Compound  Space group  System  Theory  Remark  Sn 3d XPS chemical shift vs. Sn on the Hf site (q = 0) [eV]
monoclinic HfO2  P21/c  Mg on Hf's site next to Sn on Hf's site, charge -2, atom: Sn with 7 O at 2.05 to 2.47 Å, part of the defect  PBEsol ΔSCF on r²SCAN geometries  such values missed their lab check, which had only other elements  -0.45